[r²SCAN+rVV10] Cu2GaTe2Se (space group Cc): 3d-projected local density of states at the Fermi level per eV per copper atom = 0.36, 4s-projected local density of states at the Fermi level per eV per gallium atom = 0.016, 4p-projected local density of states at the Fermi level per eV per gallium atom = 0.057, 5s-projected local density of states at the Fermi level per eV per tellurium atom = 0.010, 5p-projected local density of states at the Fermi level per eV per tellurium atom = 0.70, 4p-projected local density of states at the Fermi level per eV per selenium atom = 0.20
[r2SCAN] V4Fe5Al (space group P4/mmm): 3d-projected local density of states at the Fermi level per eV per vanadium atom = 0.62, 3d-projected local density of states at the Fermi level per eV per iron atom = 0.59, 3p-projected local density of states at the Fermi level per eV per aluminum atom = 0.11
[r2SCAN] SrAg3Cd2 (space group P6/mmm): 4d-projected local density of states at the Fermi level per eV per strontium atom = 0.50, 4d-projected local density of states at the Fermi level per eV per silver atom = 0.035, 4d-projected local density of states at the Fermi level per eV per cadmium atom = 0.007
[r2SCAN] Cu2MgMnS4 (space group I-42m): 3d-projected local density of states at the Fermi level per eV per copper atom = 0.42, 3d-projected local density of states at the Fermi level per eV per manganese atom = 0.32, 3p-projected local density of states at the Fermi level per eV per sulfur atom = 0.34
[r2SCAN] Ni14AlSi (space group P4/mmm): 3d-projected local density of states at the Fermi level per eV per nickel atom = 1.22, 3p-projected local density of states at the Fermi level per eV per aluminum atom = 0.17, 3p-projected local density of states at the Fermi level per eV per silicon atom = 0.24
[r2SCAN] Sc4NiGa12 (space group Im-3m): 3d-projected local density of states at the Fermi level per eV per scandium atom = 0.42, 3d-projected local density of states at the Fermi level per eV per nickel atom = 0.18, 4s-projected local density of states at the Fermi level per eV per gallium atom = 0.043, 4p-projected local density of states at the Fermi level per eV per gallium atom = 0.12
[r2SCAN] ZrCuGa (space group P63/mmc): 4d-projected local density of states at the Fermi level per eV per zirconium atom = 1.40, 3d-projected local density of states at the Fermi level per eV per copper atom = 0.28, 4s-projected local density of states at the Fermi level per eV per gallium atom = 0.005, 4p-projected local density of states at the Fermi level per eV per gallium atom = 0.44
[r2SCAN] Ag2Zn5 (space group C2/m): 4d-projected local density of states at the Fermi level per eV per silver atom = 0.027, 3d-projected local density of states at the Fermi level per eV per zinc atom = 0.004
[r2SCAN] Sr2Mg2Ni15 (space group R-3m): 4d-projected local density of states at the Fermi level per eV per strontium atom = 0.20, 3d-projected local density of states at the Fermi level per eV per nickel atom = 1.05
[r2SCAN] V2NiRu (space group P4/mmm): 3d-projected local density of states at the Fermi level per eV per vanadium atom = 1.16, 3d-projected local density of states at the Fermi level per eV per nickel atom = 0.55, 4d-projected local density of states at the Fermi level per eV per ruthenium atom = 0.42
[r2SCAN] Li4AgGaAl2 (space group P-4m2): 4d-projected local density of states at the Fermi level per eV per silver atom = 0.042, 4s-projected local density of states at the Fermi level per eV per gallium atom = 0.033, 4p-projected local density of states at the Fermi level per eV per gallium atom = 0.22, 3p-projected local density of states at the Fermi level per eV per aluminum atom = 0.49
[r2SCAN] MoPt2 (space group I4/mmm): 4d-projected local density of states at the Fermi level per eV per molybdenum atom = 0.92, 5d-projected local density of states at the Fermi level per eV per platinum atom = 0.43
[r2SCAN] Y12Ni6Bi (space group Im-3): 4d-projected local density of states at the Fermi level per eV per yttrium atom = 0.86, 3d-projected local density of states at the Fermi level per eV per nickel atom = 0.46, 6s-projected local density of states at the Fermi level per eV per bismuth atom = 0.046, 6p-projected local density of states at the Fermi level per eV per bismuth atom = 0.26
[r2SCAN] V4ZnAl (space group P4/mmm): 3d-projected local density of states at the Fermi level per eV per vanadium atom = 0.71, 3d-projected local density of states at the Fermi level per eV per zinc atom = 0.019, 3p-projected local density of states at the Fermi level per eV per aluminum atom = 0.079
[r2SCAN] ScHf3Fe8 (space group R3m): 3d-projected local density of states at the Fermi level per eV per scandium atom = 0.31, 5d-projected local density of states at the Fermi level per eV per hafnium atom = 0.47, 3d-projected local density of states at the Fermi level per eV per iron atom = 0.37
[r2SCAN] V2CrIr9 (space group P4/mmm): 3d-projected local density of states at the Fermi level per eV per vanadium atom = 0.72, 3d-projected local density of states at the Fermi level per eV per chromium atom = 1.07, 5d-projected local density of states at the Fermi level per eV per iridium atom = 0.52